DFT results

Formula	Symmetry	Case	Functional	Remark	Surface energy [J/m²]
Pd8AuSn2	C2/m	(110) surface, 7.8 Å film	r2SCAN+rVV10	-	1.78
intermetallic Au2Al(100) surface	#62	13.6 Å thick layer	SOGGA	doubtful: it includes the strain energy of another functional's geometry	1.46
Mg2CdZnO4 (magnesium cadmium zinc oxide)	#156	(11-20) slab, 8.3 Å thick layer	HSE	-	1.03
Ta2VC2 (tantalum vanadium carbide)	#166	(11-20) slab, 7.7 Å thick layer	GGA-PBEsol	-	3.70